First-principles data

amorphous Ga2O3, Ga atom (bonded to 4 O at 1.82 to 1.90 Å), melt-quench model no. 3, without defects / LAK on r²SCAN geometries (remark: such values missed their lab check; a learned potential made the glass) / ⁷¹Ga quadrupole coupling C_Q (eQV_zz/h) -16.2 MHz
amorphous In-Ga-Zn oxide (In:Ga:Zn = 1:2:1), Ga atom (bonded to 4 O at 1.83 to 1.89 Å) (the higher in coupling of 2 such), defect-free, quenched sample 2 / HSE06 on r²SCAN geometries (remark: such values missed their lab check; a learned potential made the glass) / ⁷¹Ga quadrupole coupling C_Q (eQV_zz/h) 19.8 MHz
a-InGaO (In:Ga = 1:2), Ga atom (bonded to 4 O; 2.29 Å from the defect) at interstitial H (charge +1; as a hydroxyl; nearest metals Ga at 2.3 Å, In at 2.5 Å, Ga at 2.7 Å, Ga at 2.8 Å and In at 3.1 Å) / r²SCAN (remark: such values missed their lab check; a learned potential made the glass) / ⁷¹Ga quadrupole coupling C_Q (eQV_zz/h) -9.2 MHz / quadrupole asymmetry parameter η 0.77
a-InGaO (In:Ga = 1:1), Ga atom (bonded to 4 O at 1.83 to 1.86 Å), melt-quench model no. 1, without defects / r²SCAN with semicore states (remark: such values missed their lab check; a learned potential made the glass; the sign means little, as η is near 1) / ⁷¹Ga quadrupole coupling C_Q (eQV_zz/h) 18.6 MHz
amorphous InGaZnO4, Ga atom (bonded to 4 O; 3.98 Å from the defect) at an O vacancy holding one H (charge -1; as H on metal; the missing O was bonded to 2 In and 1 Ga; nearest metals Ga at 2.1 Å, Ga at 2.3 Å, In at 2.6 Å, In at 2.8 Å and In at 3.5 Å) / r²SCAN (remark: such values missed their lab check; a learned potential made the glass; it may ionize in a larger cell; metals trap two of the electrons, and in HSE06 such forms are almost never as stable as charge +1) / ⁷¹Ga quadrupole coupling C_Q (eQV_zz/h) -11.8 MHz / quadrupole asymmetry parameter η 0.07
amorphous InGaZnO_x (In/Ga/Zn molar ratio 1/4/1), Ga atom (neighbours O at 1.79, 1.89, 1.95, 2.04 and 2.18 Å; nearest metal Ga at 2.96 Å; 2.4 Å from the defect) at interstitial H (charge +1; as a hydroxyl; nearest metals Ga at 2.4 Å, Ga at 2.5 Å, Ga at 2.6 Å, Ga at 2.6 Å and In at 2.7 Å) / HSE06 on r²SCAN geometries (remark: such values missed their lab check; a learned potential made the glass) / ⁷¹Ga quadrupole coupling C_Q (eQV_zz/h) -23.6 MHz / quadrupole asymmetry parameter η 0.73
a-GaZnO (Ga:Zn = 5:1), Ga atom (bonded to 4 O; 3.49 Å from the defect) at interstitial H (charge +1; as a hydroxyl; nearest metals Zn at 2.4 Å, Ga at 2.6 Å, Ga at 2.6 Å, Zn at 2.8 Å and Zn at 2.8 Å) / r²SCAN (remark: such values missed their lab check; a learned potential made the glass) / ⁷¹Ga quadrupole coupling C_Q (eQV_zz/h) 7.6 MHz / quadrupole asymmetry parameter η 0.66
amorphous InGaZnO_x (In/Ga/Zn molar ratio 1/3/2), Ga atom (bonded to 5 O; 3.46 Å from the defect) at interstitial H (charge -1; as H on metal; nearest metals Ga at 1.6 Å, Zn at 1.8 Å, Ga at 3.0 Å, Ga at 3.3 Å and Zn at 3.4 Å) / LAK on r²SCAN geometries (remark: such values missed their lab check; a learned potential made the glass; usually not the lowest form at this charge; the sign means little, as η is near 1) / ⁷¹Ga quadrupole coupling C_Q (eQV_zz/h) -13.3 MHz
amorphous InGaZnO_x (In/Ga/Zn molar ratio 5/1/3), Ga atom (bonded to 4 O; 2.98 Å from the defect) at interstitial H (charge +1; as a hydroxyl; nearest metals Zn at 2.4 Å, In at 2.7 Å, Ga at 2.8 Å, In at 2.8 Å and Zn at 3.0 Å) / HSE06 on r²SCAN geometries (remark: such values missed their lab check; a learned potential made the glass) / ⁷¹Ga quadrupole coupling C_Q (eQV_zz/h) -13.7 MHz
amorphous InGaZnO_x (In/Ga/Zn molar ratio 2/1/1), Ga atom (bonded to 4 O; 3.48 Å from the defect) (the higher in coupling of 2 such) at interstitial H (charge +1; as a hydroxyl; nearest metals Zn at 2.3 Å, Zn at 2.3 Å, In at 2.6 Å, Ga at 2.8 Å and In at 3.0 Å) / HSE06 on r²SCAN geometries (remark: such values missed their lab check; a learned potential made the glass) / ⁷¹Ga quadrupole coupling C_Q (eQV_zz/h) 7.6 MHz
a-GaZnO (Ga:Zn = 1:2), Ga atom (bonded to 5 O; 3.46 Å from the defect) at interstitial H (charge -1; as a hydroxyl; nearest metals Ga at 2.3 Å, Zn at 2.4 Å, Ga at 2.7 Å, Ga at 2.8 Å and Zn at 2.9 Å) / r²SCAN (remark: such values missed their lab check; a learned potential made the glass; metals trap two of the electrons, and in HSE06 such forms are almost never as stable as charge +1) / ⁷¹Ga quadrupole coupling C_Q (eQV_zz/h) -9.7 MHz / quadrupole asymmetry parameter η 0.66
amorphous In-Ga-Zn oxide (In:Ga:Zn = 2:2:1), Ga atom (bonded to 4 O; 3.71 Å from the defect) (the lower in coupling of 2 such) at interstitial H (charge -1; as H on metal; nearest metals In at 1.9 Å, In at 1.9 Å, Zn at 3.0 Å, Ga at 3.3 Å and In at 3.4 Å) / LAK on r²SCAN geometries (remark: such values missed their lab check; a learned potential made the glass; usually not the lowest form at this charge) / ⁷¹Ga quadrupole coupling C_Q (eQV_zz/h) -17.8 MHz